[LDA] cubic GaB3P4 (P-43m, No. 215) (remark: doubtful: it includes the strain energy of another functional's geometry): formation energy = -0.24 eV per atom
[PET-OMAD-S (machine-learned potential)] scheelite SrWO4 (I41/a): elastic constant C44 = 29.81 GPa, highest zone-centre vibration of the computed cell = 905.5 cm⁻¹, Poisson's ratio (Hill average) = 0.310, longitudinal speed of sound in a polycrystal = 4.136 km/s, transverse speed of sound in a polycrystal = 2.168 km/s, elastic Debye temperature = 296.6 K
[RPBE] 2H-SiC, under +2.25% shear between [0001] and [11-20]: mean electron effective mass = 0.37 electron masses [experimental value: unstrained SiC (α, wurtzite, P63mc): electron mass 0.6 m_e]
[LDA] tetragonal KLiF2 (P4/mmm, No. 123) (remark: doubtful: the cell and its end members may not have kept one structure): energy of mixing from LiF and KF in the Fm-3m structure = 303.0 meV/atom
[GGA-PBEsol] tetragonal Co2HfSi2 (I4/mmm, No. 139): density of states within about 0.2 eV of the Fermi level = 0.512 states/eV per atom, shear modulus (Hill average) = 114.5 GPa, Young's modulus (Hill average) = 290.1 GPa, elastic constant C11 = 327.3 GPa, elastic constant C12 = 141.4 GPa, elastic constant C13 = 142.3 GPa
[HSE] rutile SnO2 (P42/mnm), +1.5% biaxial strain in the (001) plane, other dimensions held: theoretical band gap = 2.33 eV [experimental value: unstrained SnO2 (P42/mnm): band gap 3.5 eV (approximate)]
[r²SCAN] TaNbMo2 (Fm-3m): lowest optical phonon at the zone centre (negative if imaginary) = 188.5 cm⁻¹, electron-phonon coupling constant λ = 0.273, electrons' mean free path at 300 K = 15.70 nm
[HSE06@PBE] B3N2P (I-4m2), +2% biaxial strain in the (100) plane, other dimensions held: theoretical smallest direct gap = 2.459 eV
[r²SCAN] rock-salt YAs (Fm-3m), -3% biaxial strain in the (001) plane (remark: doubtful): resistivity from phonons at 300 K (in the basal plane) = 23.09 μΩ cm, resistivity from phonons at 300 K (along c) = 29.56 μΩ cm, electron-phonon coupling constant λ = 0.091, electrons' mean free path at 300 K = 34.04 nm
[GGA-PBEsol] D022 NbAl3 (I4/mmm, No. 139): bulk modulus = 134 GPa
[r²SCAN] calcite (CaCO3), at p = 20 GPa: lattice constant a = 4.951 Å, lattice constant c = 14.58 Å, density = 3.222 g/cm³, mean distance to the nearest neighbour = 1.466 Å, shortest distance from Ca to its first shell of neighbours = 2.227 Å, longest distance from Ca to its first shell of neighbours = 2.227 Å [experimental value: CaCO3 (calcite, R-3c) at ambient pressure: a = 4.99, c = 17.04 Å, density 2.72 g/cm³]
[GGA-PBEsol] ScAlAs2 (P3m1): bulk modulus = 63 GPa
[GGA-PBEsol] ZrTaNb2N4 (P-6m2): formation energy = -1.43 eV per atom
[GGA-PBEsol] cubic YSc3Ni4Bi4 (P-43m, No. 215): theoretical band gap = 0.18 eV
[WC] trigonal LaSi2Ge2 (P-3m1, No. 164) (remark: doubtful: it includes the strain energy of another functional's geometry): formation energy = -0.28 eV per atom
[GGA-PBEsol] B2 TiRu (Pm-3m): resistivity at 300 K = 5.1 μΩ cm